{"compound": "gaseous Sb(SH)2", "system": "name: bis(sulfanyl)antimony", "method": "binary-encounter-Bethe (BEB) theory on Hartree-Fock orbitals with an ωB97M-V threshold", "remark": "this method missed its lab check", "peak value of the total electron ionisation cross-section Q_ion [Å²]": 12.9}
{"compound": "amorphous In-Ga-Zn oxide (In:Ga:Zn = 1:2:1)", "system": "O atom (bonded to 1 In and 2 Ga; 3.88 Å from the defect) at an O vacancy holding two H (charge 0; as two H on metals; the missing O was bonded to 1 In, 1 Ga and 1 Zn; nearest metals Zn at 1.8 Å, Ga at 2.1 Å, In at 2.6 Å, Ga at 3.1 Å and Ga at 3.2 Å)", "method": "r²SCAN", "remark": "such values missed their lab check; a learned potential made the glass", "¹⁷O quadrupole coupling C_Q (eQV_zz/h) [MHz]": 5.39, "η (EFG)": 0.48}
{"compound": "SiH2I2* → SiH2I* + I* step on Si-terminated CoSi2(111) at an N,N'-diisopropylacetamidinate (iPr-amd) precoverage of 1.3 nm⁻²", "system": "1.49 nm² cell, iPr-amd: N,N'-diisopropylacetamidinate", "method": "harmonic transition-state theory on rev-vdW-DF2", "remark": "this method missed its lab check on clean surfaces' barriers", "log10 of the forward rate coefficient in s⁻¹ at 200 °C": 8.6, "log10 of the forward rate coefficient in s⁻¹ at 300 °C": 9.1, "log10 of the forward rate coefficient in s⁻¹ at 400 °C": 9.6, "log10 of the reverse reaction rate per site in s⁻¹ at unit coverages and 300 °C": -2.2, "log₁₀ of the reaction probability per gas-surface collision at 300 °C, without blocking by the layer": -3.2}
{"compound": "heavily oxygen-doped AlN (P63mc, 6.25% of the nitrogen replaced, 3.0×10²¹ dopant atoms/cm³)", "system": "periodic dopants in charge state q = 0, undoped lattice parameters from r2SCAN, w/o SOC", "method": "r²SCAN", "remark": "not checked against measurements", "VBM energy of the doped crystal relative to the pristine VBM, after alignment at the host cores [eV]": -0.142, "spectral weight retained by the valence band edge [%]": 96, "oxygen character of the valence band edge [%]": 1.5, "change in CBM energy due to doping, with the host atom cores as reference [eV]": -0.662, "Bloch spectral weight of the CB edge [%]": 74, "O-projected weight of the conduction-band edge [%]": 12}
{"compound": "zinc-blende silicon carbide", "system": "Sb at the C position (Sb_C), charge state +1", "method": "HSE06 (partly with r2SCAN force constants) + T-matrix", "remark": "not checked against measurements; the defect's scattering is probably a little low; a charged defect's resonance can depend on the cell's size", "ν_res, lowest resonant scattering frequency of phonons, sharp or broad, from phase shifts [THz]": 4.1}
{"compound": "N at the O site near the GaN(0001) interface with Al2O3 on top", "system": "1.8 Å into amorphous Al2O3 from interface 2 (N face, (000-1), of GaN), site bonded to 3 Al", "method": "HISS", "remark": "one site in one model; the defect moves or rebonds away from this site; the same calculation in HSE06 missed its lab check", "spacing of the (q/q−1) and (q+1/q) charge transition levels, U_eff = ε(q/q−1) − ε(q+1/q), at q = 0 [eV]": 0.75}
{"compound": "o-hafnia", "space_group": "Pca21", "system": "Ti at the Hf position (Ti_Hf), charge -2, spin 1, about C1 symmetry, nucleus: Hf with 7 O at 2.04 to 2.23 Å, 3.88 Å from the atom with the most spin", "method": "HSE", "remark": "hardly checked against measurements for such a metal; the electron may be partly the host's own; the isotropic part lacks core polarization", "¹⁷⁷Hf Fermi contact hyperfine interaction [MHz]": 2.03, "¹⁷⁷Hf anisotropic hyperfine parameter b (A∥ = a + 2b) [MHz]": 0.13}
{"compound": "•As≡Ga3 dangling bond with an added F, near the interface of HfO2 on GaAs(110)", "system": "in GaAs, 1.1 Å from interface 2 (lower (110) face of GaAs, against HfO2)", "method": "TASK", "remark": "one site in one model; shallow levels aren't counted; a lower structure may be missing; the passivant doesn't stay bonded at the defect; the defect moves or rebonds away from this site; its depth differs with its charge", "q(EF = E_VBM), GaAs [e]": -1, "thermodynamically stable charge state at EF = E_CBM in GaAs [e]": -2}
{"compound": "hexagonal lanthana", "system": "vanadium at the La position, total magnetic moment 2 μB for q = 0 and 3 μB for q = -1", "method": "HISS", "remark": "one vibration describes it poorly; such values missed their lab check", "Huang-Rhys parameter for charge state 0, from the relaxed geometry of charge state -1": 46, "effective phonon energy ħΩ in charge state 0, along the 0/-1 configuration coordinate [meV]": 52, "effective phonon energy ħΩ in charge state -1, along the 0/-1 configuration coordinate [meV]": 19}
{"compound": "perovskite (CaTiO3)_8 containing 1 Ca-site Sr and 1 Ti-site Zr", "system": "SQS, no configurational averaging, zero stress, space group: P1, pseudocubic axes: a ≤ b ≤ c", "method": "LDA", "remark": "the same calculation in PBEsol on the r2SCAN+rVV10 structure missed its lab check", "ion-clamped dielectric constant in the a direction": 6.03, "electronic dielectric constant ε∞ along b": 6.00, "ε^∞_cc": 5.98}
{"compound": "TaN (tantalum mononitride)", "space_group": "P-62m", "system": "ε phase, uniaxial tension along [0001], other stresses relaxed", "method": "r²SCAN", "remark": "not checked against measurements; approximate; only a few wavevectors were tested", "Cauchy stress at the first lattice instability (soft-phonon type) [GPa]": 63.3, "engineering strain at which the crystal first becomes unstable in tension [%]": 17.9}
{"compound": "(100) surface of HfF4 with one extra HfF4 unit", "system": "ligand transfer F* + BCl3 → Cl* + BFCl2, which hands Cl to the added Hf atom (originally bonded to 6 F), A = 1.52 nm² per surface cell", "method": "RPBE//r2SCAN+rVV10", "remark": "not checked against measurements", "energy of the most strongly bound state found relative to the separated reactants [eV]": 0.24, "ΔE (most strongly bound state found → separated products) [eV]": -0.42}
{"compound": "beta-gallium(III) oxide", "space_group": "C2/m", "system": "vacancy-Ca pair (V_O–Ca_Ga), charge +2, spin 1/2, on the Ga site with 4 O at a mean 1.84 Å and the O site with 3 Ga at a mean 1.91 Å, about C1 symmetry, nucleus: O with 2 Ga at 1.90 to 2.06 Å and 1 Ca at 2.34 Å, with the most spin", "method": "r2SCAN on HSE06 geometries", "¹⁷O nuclear quadrupole coupling e²Qq/h [MHz]": -10.6, "spin density integrated over the atom's Voronoi cell [electrons]": 0.737}
{"compound": "amorphous In-Ga-Zn-O (In:Ga:Zn = 1:1:2)", "system": "Zn atom (neighbours O at 1.91, 1.98 and 2.05 Å; nearest metal In at 3.00 Å; 2.16 Å from the defect) at an O vacancy with one H 4.7 Å away (charge 0; as H on metal; the missing O was bonded to 1 In and 2 Zn; the metals nearest to the vacant site are In at 1.6 Å, Zn at 2.2 Å, Zn at 2.4 Å, Zn at 3.1 Å and Ga at 3.4 Å)", "method": "HSE06 on r2SCAN geometries", "remark": "not checked against measurements; a learned potential made the glass; it may ionize in a larger cell; the isotropic part lacks core polarization; this form is never the stable one in HSE06", "isotropic ⁶⁷Zn hyperfine coupling constant [MHz]": 93.0, "smallest-magnitude ⁶⁷Zn A-tensor principal component [MHz]": 87.0, "⁶⁷Zn hyperfine principal value (intermediate in magnitude) [MHz]": 90.0, "⁶⁷Zn hyperfine tensor eigenvalue of greatest magnitude [MHz]": 103}
{"compound": "TaN–monoclinic HfO2–TaN junction with all three layers (001)-oriented", "system": "N atom (bonded to 5 Ta at 2.02 to 2.46 Å; 3.5 Å from the defect's centre; in the electrode's outer plane) at Al on Hf's site (3.2 Å into the monoclinic HfO2(001) from the electrode's outer plane) in a stack", "method": "PBEsol ΔSCF on r2SCAN geometries", "remark": "atoms' shifts narrowly missed their lab check; one small model of the interface; the stack has a lower, rebuilt form; includes a wider rearrangement of the stack; atoms move off their sites", "N 1s core-electron binding energy (CEBE) from the Fermi level, with one-line calibration to experiment [eV]": 397.95, "N 1s XPS chemical shift from the mean line of the electrode interior in the defect-free stack [eV]": -0.06, "initial-state component of the N 1s binding-energy shift, referenced to the average peak position inside the electrode in the defect-free structure [eV]": -0.15, "screening contribution to the N 1s binding-energy shift, referenced to the average inside the electrode of the defect-free stack [eV]": 0.09}
{"compound": "α-cristobalite SiO2(101) with a single-silanol density of 4.9 nm⁻²", "system": "band of the O-H stretch of OH bonded to Si (one mode per cell) at the reacting site before the step O-SiMe3* + Al2Me6 → O-Al2Me5* + SiMe4 (earlier: SiMe3(NMe2) binds at O-H and loses NMe2 as HNMe2), A_cell = 1.6 nm²", "method": "GGA-PBEsol", "remark": "such values missed their lab check in r2SCAN+rVV10", "harmonic normal-mode frequency [1/cm]": 3608}
{"compound": "Si(111) covered with hydrogen except at the reacting site", "system": "band of the antisymmetric Si-H stretch of SiH3 bonded to Si (2 modes per cell) at the reacting site after the step SiH4(g) → SiH3* + H* (at two neighbouring top atoms (bare Si and bare Si)), A_cell = 1.2 nm²", "method": "r2SCAN+rVV10", "remark": "not checked against measurements; the product may have lower forms", "out-of-plane IR intensity per cell [km/mol]": 0.1}
{"compound": "amorphous In-Ga-Zn-O (In:Ga:Zn = 1:3:2)", "system": "O atom (bonded to 1 In, 1 Ga and 2 Zn; 2.63 Å from the defect) at interstitial H (charge -1; as H on metal; nearest metals Ga at 1.8 Å, In at 2.1 Å, Ga at 2.5 Å, Zn at 2.6 Å and Ga at 2.6 Å)", "method": "r²SCAN", "remark": "not checked against measurements; a learned potential made the glass; usually not the lowest form at this charge; without the cell's charged background, about 0.2 eV higher per unit of positive charge; with the core hole its sign may differ", "O 1s binding energy shift without final-state effects, relative to the O average in the defect-free film [eV]": -0.37, "O 1s BE shift (initial state only, same atom, defective minus pristine) [eV]": -0.33}
{"compound": "cubic (zinc-blende) ZnS(110) with H2S adsorbed two-thirds molecularly and one-third dissociatively as SH and H, at one molecule per surface Zn site", "system": "band of the bend of SH bonded to three Zn (the lower in wavenumber of 2 such; one mode per cell) at the reacting site before the step S-H* + HfCl4 → S-HfCl3* + HCl, A_cell = 1.2 nm²", "method": "r2SCAN+rVV10", "harmonic normal-mode frequency [1/cm]": 555, "ν̃_harm with H replaced by ²H [1/cm]": 408}
{"compound": "4H-SiC:Pb (P63mc, 1.56% of C sites, [Pb] = 7.6×10²⁰ cm⁻³)", "system": "r2SCAN cell dimensions of the dopant-free crystal, periodic neutral dopants, h site 4-fold coordinated by Si, local point group 3m, spin-orbit effects excluded", "method": "TASK on r2SCAN geometries", "remark": "not checked against measurements; another form is close in energy, and other methods may prefer it", "valence band edge shift due to doping (lowest split component) [eV]": -0.138, "spectral weight carried by the lowest component of the split valence band maximum [%]": 82, "dopant-induced energy shift of the second-lowest-lying state split from the valence-band edge [eV]": 1.224, "spectral weight of the second-lowest sublevel of the split valence band edge [%]": 13}
{"compound": "HfZrO4 (HZO)", "space_group": "Pc", "system": "Y-Ta pair (Y_Hf–Ta_Hf), polar orthorhombic phase, Hf and Zr in alternate (001) planes, charge +1, spin 1/2, about C1 symmetry, nucleus: O with 2 Hf at 2.12 to 2.21 Å, 1 Zr at 2.28 Å and 1 O at 2.33 Å, with the most spin", "method": "HSE", "remark": "a lower, rearranged state exists", "a_iso(¹⁷O) [MHz]": -55.1, "electron–nuclear dipolar coupling constant T for ¹⁷O (A∥ = A_iso + 2T) [MHz]": -89.5, "¹⁷O nuclear quadrupole coupling e²Qq/h [MHz]": -9.00, "quadrupole asymmetry parameter": 0.04, "spin density integrated over the atom's Voronoi cell [electrons]": 0.566, "integrated s spin density inside the atomic PAW sphere [electrons]": 0.011}
{"compound": "a shorted capacitor of polar (Pca21) Hf0.5Zr0.5O2 (111) between Rh(111) electrodes", "system": "6 cation planes thick, ordered alloy, fcc Rh strained to fit the film, abrupt single-domain model, polarization counted from cubic fluorite, with 1/2 O removed and 1/2 F added for each outermost cation at its top interface, at the bottom electrode", "method": "TASK on r2SCAN+rVV10 geometries", "remark": "the same calculation in r2SCAN+rVV10 missed its lab check; includes any change in the interface's bonding", "electron barrier change ΔΦn upon polarization switching (away from the electrode minus toward it) [eV]": -0.16}
{"compound": "gaseous SnF2Br", "system": "name: bromodifluorotin", "method": "binary-encounter-Bethe (BEB) theory on G0W0 levels//ωB97X-D3(BJ)", "remark": "this method missed its lab check", "peak value of the total electron ionisation cross-section Q_ion [Å²]": 9.58}
{"compound": "indium zinc oxide (amorphous, 1 In per 2 Zn)", "system": "O atom (bonded to 1 In and 3 Zn; to 2 In and 2 Zn without the defect; 2.00 Å from the defect) at an O vacancy (charge +2; the missing O was bonded to 5 Zn; nearest metals Zn at 2.0 Å, Zn at 2.1 Å, Zn at 2.1 Å, Zn at 2.5 Å and Zn at 2.5 Å)", "method": "HSE06 on r2SCAN geometries", "remark": "such values missed their lab check; a learned potential made the glass; includes a lasting rearrangement of the glass; the sign means little, as η is near 1", "¹⁷O quadrupole coupling C_Q (eQV_zz/h) [MHz]": -2.38}
{"compound": "the reaction TiCp2* + H* → Ti(Cp)* + CpH* on Si/Ti-terminated C54-TiSi2(131) (axes a < b < c)", "method": "harmonic transition-state theory on optB88-vdW//rev-vdW-DF2", "remark": "the same calculation in rev-vdW-DF2 missed its lab check on barriers; only an estimate, as no saddle converged", "log10 of the reverse reaction rate per site in s⁻¹ at unit coverages and 300 °C": 2.7}
{"compound": "Ni at the bcc-Mo Σ17 (530)[001] symmetric tilt grain boundary", "system": "A = 0.87 nm² per solute", "method": "GGA-PBEsol", "remark": "only its sign in r2SCAN was checked against measurements", "Rice-Wang embrittlement energy per solute atom, signed negative for embrittlers and positive for cohesion enhancers, solute at its lowest-energy site on either fracture surface [eV]": -0.32}
{"compound": "a single Sb adatom on Rh(110)", "method": "GGA-PBEsol", "remark": "the same calculation in r2SCAN+rVV10 missed its lab check on barriers", "adatom migration barrier for hopping in the most favorable direction [eV]": 0.604, "Ea for hopping along the second-fastest diffusion direction [eV]": 1.530, "exchange diffusion barrier with a surface atom [eV]": 1.153}
{"compound": "AlI3 adsorbed on Al/Sc-terminated Al3Sc(111) precovered with 2.5 (MeCp) per nm²", "system": "lateral cell area: 2.03 nm²", "method": "rev-vdW-DF2", "remark": "this method missed its lab check on clean surfaces; the surface itself rearranges; it may split as it lands; may include a further rebuilding of the surface; the clean surface's cell may differ in width", "ΔΔE_ads vs. clean surface (positive = weaker binding) [eV]": 0.91}
{"compound": "magnesium-doped Hf0.5Zr0.5O2 in the polar Pca2_1 phase, Mg on 6.25% of cation sites with compensating V_O on 3.12% of O sites", "system": "lattice-matched to the polar phase's (001) plane under -2% biaxial strain, own minimum-energy orientation, cation disorder from a single Hf15Zr15Mg2O62 SQS", "method": "r2SCAN+rVV10", "remark": "not checked against measurements", "relative energy with respect to the ferroelectric Pca2_1 film [meV per formula unit]": -25.5}
{"compound": "wurtzite gallium(III) nitride", "system": "F-Zn pair (F_i–Zn_Ga), charge -1, spin 1/2, about Cs symmetry, nucleus: Zn with 3 N at 1.95 to 2.02 Å and 1 F at 1.96 Å, part of the defect, 2.91 Å from the atom with the most spin", "method": "HSE", "⁶⁷Zn quadrupolar coupling constant CQ [MHz]": 50.7, "quadrupole asymmetry parameter": 0.15, "spin density integrated over the atom's Voronoi cell [electrons]": 0.003, "integrated s spin density inside the atomic PAW sphere [electrons]": -0.001, "p-orbital spin population in the atom's PAW sphere [electrons]": -0.001, "atomic d spin population ρd (PAW sphere) [electrons]": 0.002}
{"compound": "near-interfacial H_i defect in an a-HfO2/a-SiO2 stack", "system": "host a-HfO2, depth from interface 1: 1.8 Å, bonded neighbors: 1 O at q = +1, 2 Hf at q = -1, Fermi level: VBM of a-HfO2, reservoir: H2 molecules", "method": "r²SCAN", "remark": "one site in one model; the H stays a proton, with its electrons on the stack's own atoms; not converged with the cell's size; not checked against measurements", "ΔEf, charge state 0 [eV]": 1.70}
{"compound": "indium gallium oxide (amorphous, 1 In per 2 Ga)", "system": "O atom (bonded to 3 Ga; 3.18 Å from the defect) at interstitial H (charge +1; as a hydroxyl; nearest metals Ga at 2.2 Å, Ga at 2.4 Å, Ga at 2.5 Å, In at 2.9 Å and Ga at 3.3 Å)", "method": "r²SCAN", "remark": "such values missed their lab check; a learned potential made the glass", "¹⁷O quadrupole coupling C_Q (eQV_zz/h) [MHz]": 4.94, "η (EFG)": 0.46}